At the MACE-MPA-0 (machine-learned potential) level, tetragonal VSn2 (space group No. 140) shows an enthalpy of formation of -0.06 eV per atom.

At the r2SCAN level, orthorhombic Al3GaGe2O10 (space group No. 34) shows an enthalpy of formation of -2.59 eV per atom.

At the PBEsol level, orthorhombic SrHfO3 (space group No. 46) shows an enthalpy of formation of -3.34 eV per atom. In experiments on SrHfO3 (monoclinic), the formation enthalpy is -1783.6 kJ/mol (298 K).

According to r2SCAN, monoclinic Pt2AuAg8 (space group No. 12) has an enthalpy of formation of -0.03 eV per atom.

According to BEEF-vdW, monoclinic IrRuRh3Pt2 (space group No. 8) has an enthalpy of formation of 0.00 eV per atom.

At the r2SCAN level, monoclinic Ba2Mg4Te5S (space group No. 5) shows an enthalpy of formation of -1.41 eV per atom.

According to r2SCAN, Zr4AuAs (space group P4/mcc) has an enthalpy of formation of -0.71 eV per atom.

At the r²SCAN+D4 level, monoclinic Al2Ga3NP4 (space group No. 5) (remark: doubtful: it includes the strain energy of another functional's geometry) shows an enthalpy of formation of -0.64 eV per atom.